[PBEsol ΔSCF on r2SCAN geometries] cubic BAs in F-43m, Bi on B's site, charge 0, atom: As with 3 B at 2.02 to 2.04 Å and 1 Bi at 2.59 Å, 2.6 Å from the defect (remark: such values missed their lab check; one k-point can split like atoms by about 0.3 eV): As 3d binding energy shift with respect to the pristine bulk = -0.50 eV
[r2SCAN ΔSCF] zinc-blende GaAs in F-43m, Mo on Ga's site, charge -1, atom: As with 1 Mo at 2.44 Å and 3 Ga at 2.45 Å, 2.4 Å from the defect (remark: such values missed their lab check; one k-point can split like atoms by about 0.3 eV): As 3d binding energy shift with respect to the pristine bulk = -0.59 eV, initial-state contribution to the As 3d core-level shift relative to the perfect crystal = -0.55 eV, screening contribution to the As 3d binding-energy shift with respect to the pristine crystal = -0.04 eV